crystal, system, method, remark, energy referenced to the polar Pca21 structure [meV per formula unit]
"antipolar orthorhombic Hf0.5Zr0.5O2 (Pbca) with 3.12 cat.% La, 3.12 cat.% Gd and charge-compensating oxygen vacancies (1.56% of O sites)", "fully relaxed, single Hf15Zr15LaGdO63 SQS", GGA-PBEsol, not checked against measurements, -11.8
antipolar o-HfO2 (Pbca) with 3.12% of cation sites occupied by Sr and 6.25% by Nb, "fully relaxed, single Hf29Nb2SrO64 SQS", r²SCAN, not checked against measurements, -16.0
tetragonal (P42/nmc) ZrO2 with Ba on 6.25% of the cation sites and Nb on 12.5% of the cation sites, "stress-free, one quasi-random Zr26Nb4Ba2O64 cell", HSE06 on r²SCAN+rVV10 geometries, "the same calculation in r2SCAN+rVV10 missed its lab check; the tetragonal cell is distorted, and is tetragonal only on average", -20.5
antipolar orthorhombic (Pbca) HfO2 with N on 1.56% of the anion sites and H on 1.56% of the anion sites, "Hf32O62NH supercell, zero stress", r²SCAN, not checked against measurements, -14.9
tetragonal (P42/nmc) Hf0.5Zr0.5O2 with Tm on 18.8% of the cation sites and compensating vacancies on 4.69% of the O sites, "stress-free, one quasi-random Hf13Zr13Tm6O61 cell", GGA-PBEsol, the same calculation in r2SCAN+rVV10 missed its lab check; the polar phase is strongly distorted; nearer to cubic than to tetragonal, -46.4
"tetragonal (P42/nmc) Hf0.5Zr0.5O2:Al,H with Al at a cation-site fraction of 3.12% and H at an anion-site fraction of 1.56%", "fully relaxed, single Zr16Hf15AlO63H SQS", LDA, the same calculation in r2SCAN+rVV10 missed its lab check, 25.0
"La-doped monoclinic Hf0.5Zr0.5O2 (P21/c) with 6.25% of cation sites doped, charge-compensating O vacancies on 1.56% of O sites and uncompensated O vacancies on a further 3.12%", "fully relaxed, single Hf15Zr15La2O61 SQS", LDA, not checked against measurements, -9.6
antipolar o-Hf0.5Zr0.5O2 (Pbca) with 3.12% of cation sites occupied by Zn and 3.12% by W, "fully relaxed, single Hf15Zr15ZnWO64 SQS", r²SCAN+rVV10, not checked against measurements, -15.9
"magnesium and tantalum co-doped Hf0.5Zr0.5O2, monoclinic P21/c polymorph, 3.12% and 6.25% of cation sites respectively", "fully relaxed, single Zr15Hf14Ta2MgO64 SQS", LDA, not checked against measurements, -43.1
Sr/Ta co-doped tetragonal Hf0.5Zr0.5O2 (P42/nmc) with 6.25% Sr and 12.5% Ta on the cation sites, "fully relaxed, single Hf13Zr13Ta4Sr2O64 SQS", GGA-PBEsol, "the same calculation in r2SCAN+rVV10 missed its lab check; the tetragonal cell is distorted, and is tetragonal only on average", 3.7
"strontium and tungsten co-doped ZrO2, monoclinic P21/c polymorph, 6.25% and 6.25% of cation sites respectively", "fully relaxed, single Zr28Sr2W2O64 SQS", r²SCAN, not checked against measurements, -30.3
Si/Sn co-doped tetragonal HfO2 (P42/nmc) with 6.25% Si and 6.25% Sn on the cation sites, "fully relaxed, single Hf28Si2Sn2O64 SQS", r²SCAN, "the same calculation in r2SCAN+rVV10 missed its lab check; the polar phase is strongly distorted; the tetragonal cell is distorted, and is tetragonal only on average", -32.9
"t-ZrO2 (P42/nmc) with 12.5% Al on cation sites, compensating O vacancies on 3.12% of O sites, and the dopants clustered on neighbouring sites", "Zr28Al4O62 supercell, zero stress", r²SCAN+rVV10, this method missed its lab check, -9.8
"tetragonal polymorph of HfO2 (P42/nmc) with 6.25% of its cations replaced by La, one cation plane normal to the polar phase's b axis being filled before the adjacent one is started, and 1.56% of its O sites left vacant to balance the charge", "Hf30La2O63 supercell, zero stress", r²SCAN+rVV10, "this method missed its lab check; the tetragonal cell is distorted, and is tetragonal only on average", 30.1
"cation-anion co-doped m-Hf0.5Zr0.5O2 (P21/c), Ta on 12.5% of cation sites, N on 6.25% of anion sites", "fully relaxed, single Hf14Zr14Ta4O60N4 SQS", GGA-PBEsol, not checked against measurements, -68.6
"Pbcn-phase Hf0.75Zr0.25O2 with Mg substituting 3.12% of the cations, compensated by O vacancies at 1.56% of O sites", "fully relaxed, single Hf23Zr8MgO63 SQS", r²SCAN, not checked against measurements, 45.3
"aluminum and tungsten co-doped HfO2, monoclinic P21/c polymorph, 12.5% and 6.25% of cation sites respectively", "fully relaxed, single Hf26Al4W2O64 SQS", GGA-PBEsol, not checked against measurements, -75.5
"Li-doped m-Hf0.5Zr0.5O2 (P21/c), 6.25 cat% Li, with 4.69% compensating O vacancies", "fully relaxed, single Hf15Zr15Li2O61 SQS", r²SCAN, not checked against measurements; the polar phase is strongly distorted, -45.0
"La-doped m-Hf0.75Zr0.25O2 (P21/c), 12.5 cat% La, with 3.12% compensating O vacancies", "fully relaxed, single Hf21Zr7La4O62 SQS", HSE06 on r²SCAN+rVV10 geometries, not checked against measurements, -29.8
m-HfO2 (P21/c) with 1.56% Se on the anion sublattice, "Hf32O63Se supercell, zero stress", r²SCAN, not checked against measurements, -65.4